Simulation summary

[PBEsol] PbBr2, sheet: minimum optical phonon frequency ω_min at the Γ point (imaginary modes negative) = 66.77 1/cm
[PBE+D3(BJ)] 2H-PbI2 (P-3m1, #164), -1.2% biaxial strain in the (0001) plane: minimum optical phonon frequency ω_min at the Γ point (imaginary modes negative) = 63.53 1/cm, ⟨ε_∞⟩ = 6.319, mean long-wavelength refractive index = 2.514; vs experiment: unstrained PbI2 (2H, P-3m1): electronic permittivity = 5.9 (along c); unstrained PbI2 (P-3m1): refractive index = 2.7
[LDA] GeSSe (C2/m): minimum optical phonon frequency ω_min at the Γ point (imaginary modes negative) = 83.95 1/cm
[PBEsol] alpha-PbO2-type SnO2: minimum optical phonon frequency ω_min at the Γ point (imaginary modes negative) = 135.7 1/cm
[PET-MAD-S 1.6 (machine-learned potential)] ScYN2 (P4/mmm, #123), +1.6% uniaxial strain along [110], other dimensions held: minimum optical phonon frequency ω_min at the Γ point (imaginary modes negative) = -68.11 1/cm
[PBE] hcp K (P63/mmc): minimum optical phonon frequency ω_min at the Γ point (imaginary modes negative) = 29.72 1/cm
[SevenNet-0 (machine-learned potential)] Hf2LaKO6 (Pmm2, #25): minimum optical phonon frequency ω_min at the Γ point (imaginary modes negative) = 28.89 1/cm
[LDA] 1T-NiTe2, +1% biaxial strain in the (0001) plane: minimum optical phonon frequency ω_min at the Γ point (imaginary modes negative) = 83.69 1/cm
[MACE-MPA-0 (machine-learned potential)] Al3Co3MoTi (R-3m, #166): minimum optical phonon frequency ω_min at the Γ point (imaginary modes negative) = -55.94 1/cm
[GFN1-xTB (tight binding)] GeSi3 (P3m1, #156), +2.4% biaxial strain in the (0001) plane, other dimensions held: minimum optical phonon frequency ω_min at the Γ point (imaginary modes negative) = 80.34 1/cm
[SevenNet-0 (machine-learned potential)] MgCdZnO3 (P3m1): minimum optical phonon frequency ω_min at the Γ point (imaginary modes negative) = 96.24 1/cm
[PET-MAD-S 1.6 (machine-learned potential)] Au3In4P7 (R3m, #160): minimum optical phonon frequency ω_min at the Γ point (imaginary modes negative) = 19.35 1/cm
[PBE] ZnBeSeTe (P3m1, #156), -0.75% biaxial strain in the (0001) plane: minimum optical phonon frequency ω_min at the Γ point (imaginary modes negative) = 61.46 1/cm, ⟨ε_∞⟩ = 7.265
[PET-OMat-S (machine-learned potential)] BiAl2Ni4Sb (Pm, #6): minimum optical phonon frequency ω_min at the Γ point (imaginary modes negative) = 96.16 1/cm
[GFN1-xTB (tight binding)] SiGe (I-4m2, #119): minimum optical phonon frequency ω_min at the Γ point (imaginary modes negative) = 72.42 1/cm
[SevenNet-0 (machine-learned potential)] ZnCdMg4O6 (P-3m1, #164): minimum optical phonon frequency ω_min at the Γ point (imaginary modes negative) = 68.64 1/cm